Computed values

[r2SCAN+rVV10] α-Al2O3(0001), hydroxylated, 15.3 bridging OH groups/nm², reaction O-H* + Ni(acac)2 → O-Ni(acac)* + Hacac (first ligand exchange), 1.37 nm² cell (remark: a structure isn't fully relaxed): ΔZPE‡ (transition state minus adsorbed state) = -0.06 eV, zero-point correction to E_ads before reaction = 0.00 eV
[RPBE//r2SCAN+rVV10] InGaZnO4 (amorphous, clean surface), etch step NF3(g) → F (on 2 Zn) + NF2 (on 1 O) (NF3 breaking its N-F bond), 1.16 nm² cell (remark: not checked against measurements; one patch of a glass that a learned potential made): reactant adsorption energy (negative if bound) = 0.14 eV, ΔE_rxn from isolated reactants to product = -1.39 eV
[HSE06 ΔSCF] SiO2/Si0.5Ge0.5(001) strained to Si, Ge atom (bonded to 2 Si at 2.36 to 2.37 Å and 2 Ge at 2.39 to 2.42 Å; 2.7 Å from the defect's centre; 7.8 Å into the Si0.5Ge0.5 from the interface) at interstitial H (charge -1; 7.9 Å into the Si0.5Ge0.5 from the interface) in a stack (remark: atoms' shifts narrowly missed their lab check; one small model of the interface; the alloy is an ordered stand-in): Ge 2p core-level shift (CLS) from the mean binding energy inside the Si0.5Ge0.5 in the absence of the defect = -0.52 eV
[r2SCAN with half a core hole] In-Ga-Zn oxide (amorphous, 1:4:1 metal atomic ratio), O atom (of a hydroxyl; neighbours Zn at 2.01 Å (which has 4 O), Ga at 2.01 Å (5 O); H at 0.966 Å; 0.97 Å from the defect) at interstitial H (charge +1; as a hydroxyl; nearest metals Ga at 2.4 Å, Ga at 2.4 Å, Zn at 2.4 Å, Ga at 2.8 Å and Zn at 3.1 Å), 1 eV broadening, energy scale calibrated to ZnO's measured peak (remark: not checked against measurements; a learned potential made the glass): O K-edge absorption cross section at the 1st of 3 peaks = 1.49 Mb, peak absorption cross section at the oxygen K edge (2nd peak out of 3) = 0.81 Mb, maximum cross-section of the 3rd of 3 peaks in the O K-edge absorption spectrum = 0.83 Mb
[RPBE//r2SCAN+rVV10] bare rutile SnO2(110), ligand transfer O* + TiF4 → O-TiF3* + F*, which hands F to a top Sn atom (originally bonded to 5 O), 1.29 nm² cell (remark: not checked against measurements; sensitive to the slab's thickness): adsorption energy before reaction (negative if bound) = -0.87 eV, reaction energy referenced to the separated reactants = -0.66 eV
[HSE06] HZO (HfZrO4) (Pc), sulfur at the oxygen position (S_O), polar orthorhombic phase, Hf and Zr in alternate (001) planes, charge -1, spin 1/2, on the O site with 1 Hf and 2 Zr at a mean 2.11 Å, about C1 symmetry, nucleus: Zr with 7 O at 2.09 to 2.22 Å, 3.19 Å from the atom with the most spin: site spin magnetisation (Voronoi-cell integration) = 0.172 electrons, net s-electron spin within the atom's projector augmented-wave sphere = 0.013 electrons, d-orbital spin population in the atom's PAW sphere = 0.125 electrons, f component of the site's PAW-sphere spin magnetisation = 0.001 electrons
[G0W0@ωB97X-D3(BJ)//ωB97X-D3(BJ)] gaseous TeH(OSiMe3), name: hydrido(trimethylsiloxo)tellurium: binding energy of occupied level 1, counted from the highest, with levels of like energy grouped = 8.3 eV
[PBEsol] single Fe adatom at a type-A step edge (square microfacet) of Rh(111) (remark: the same calculation in r2SCAN+rVV10 missed its lab check on barriers): activation energy for adatom hopping on the upper terrace = 0.215 eV, hop barrier for an adatom attached at the step's foot, moving along the step = 0.639 eV, downhill hopping barrier across the step, from the upper edge = 0.599 eV, ESB for a descending hop (descent transition state relative to terrace transition state) = 0.550 eV, activation energy for step descent via the exchange mechanism, starting at the upper edge = 0.488 eV, ES barrier for descent by exchange, E_saddle(step) − E_saddle(terrace) = 0.439 eV
[r2SCAN on HSE06 geometries] hafnium oxide (HfO2) (Pca2_1), titanium–fluorine defect pair (Ti_Hf–F_O), charge -1, spin 1, on the O site with 3 Hf at a mean 2.10 Å, about C1 symmetry, nucleus: F with 1 Ti at 2.20 Å, 2 Hf at 2.20 to 2.23 Å and 1 O at 2.45 Å, part of the defect, 2.2 Å from the atom with the most spin (remark: the electron may be partly the host's own): site spin magnetisation (Voronoi-cell integration) = 0.034 electrons
[PBEsol ΔSCF on r2SCAN+rVV10 geometries] OH-terminated bixbyite In2O3(111) with a bridging OH density of 3.4 nm⁻², C atom (in C8H25HfN4; bonded to 3 H and N; one of 8 alike) of reacted Hf(NMe2)4 (turned into C8H25HfN4 (with H from the slab, on In and O)), coverage 0.56 per nm² (remark: not checked against measurements; other products may be lower): C 1s CLS referenced to C bonded to 3 H and N in free Hf(NMe2)4, average of 8 like atoms = -1.05 eV
[r2SCAN] AlP (space group F-43m) doped with O to 1.5×10²¹ cm⁻³ (6.25% substitution of P), periodic array of neutral dopants, at the undoped r2SCAN lattice, site symmetry 3m (remark: not checked against measurements): mean normal strain (εxx + εyy + εzz)/3 on freeing the cell = -0.832 %, linear lattice strain per unit dopant concentration = -5.47 Å³, computed strain-induced band-gap shift (dopant lattice strain only) = -0.045 eV
[r2SCAN] platinum dialuminide (PtAl2) (Fm-3m), interstitial bromine (Br_i), Br takes a site of Pt and pushes that atom out, under 1 bar of Br2, if no compound forms (remark: not checked against measurements; the lowest interstitial has a host atom off its site, which may take a high barrier to reach; in the undisturbed crystal it would dissolve less, bind to vacancies much more strongly and perhaps move faster): base-10 logarithm of the solid solubility of bromine at 100 °C in atoms per matrix atom = -19.0, base-10 logarithm of the solid solubility of bromine at 400 °C in atoms per matrix atom = -12.2, base-10 logarithm of the solid solubility of bromine at 800 °C in atoms per matrix atom = -8.9
[RPBE//rev-vdW-DF2] reaction Ni(EtCp)2(g) + SiH3Cl(g) → NiSi(s) + 2 cyclo[C(CHCH3)CHCHCHCH](g) + 2 H2(g) + HCl(g) (remark: this method missed its lab check, putting depositions too far uphill): ZPE-uncorrected reaction energy (electronic energies only) = 0.81 eV, Gibbs reaction energy at 200 °C, all gases at 1 bar each = -1.41 eV, Gibbs reaction energy at 300 °C, all gases at 1 bar each = -1.80 eV, Gibbs reaction energy at 400 °C, all gases at 1 bar each = -2.20 eV
[HSE06 on r2SCAN geometries] aluminum nitride (AlN) (P6_3mc), O interstitial at a perfect basal screw dislocation, Burgers vector 1/3⟨11-20⟩, line along ⟨11-20⟩, core structure: shuffle set, in the middle of a six-membered ring, one defect per 12.4 Å of line (remark: the same calculation in r2SCAN missed its lab check in Si; the core shifts or is rebuilt, so it depends on the defects' spacing): Eb to the dislocation (q = 0, Eb > 0 attractive) = 3.99 eV, Eb to the dislocation (q = +1, Eb > 0 attractive) = 3.95 eV, Eb to the dislocation (q = -2, Eb > 0 attractive) = 1.45 eV
[r2SCAN] amorphous ternary oxide containing indium and gallium in a mole ratio of 1 to 5, H atom (neighbours Ga at 1.54 Å (which has 3 O), In at 2.33 Å (5 O); nearest O at 2.43 and 2.69 Å) at an O vacancy holding two H (charge 0; as two H on metals; the missing O was bonded to 1 In and 2 Ga; nearest metals Ga at 2.0 Å, In at 2.0 Å, Ga at 2.4 Å, Ga at 3.0 Å and Ga at 3.2 Å) (remark: such values missed their lab check, which had only other elements; a learned potential made the glass): quadrupolar coupling C_Q(²H) = 0.087 MHz, electric field gradient asymmetry parameter = 0.17
[HSE06 on r2SCAN geometries] In-Ga-Zn oxide (amorphous, 2:1:2 metal atomic ratio), Zn atom (with a share of the trapped electrons; neighbours O at 1.94, 1.99 and 2.09 Å; nearest metal Ga at 2.45 Å; 1.84 Å from the defect) at an O vacancy (charge 0; the missing O was bonded to 1 In, 1 Ga and 1 Zn; nearest metals Ga at 1.7 Å, Zn at 1.8 Å, Zn at 2.6 Å, In at 2.9 Å and Ga at 3.7 Å) (remark: such values missed their lab check; a learned potential made the glass; the sign means little, as η is near 1): electric quadrupole interaction constant C_Q(⁶⁷Zn) = 17.2 MHz, electric field gradient asymmetry parameter = 0.94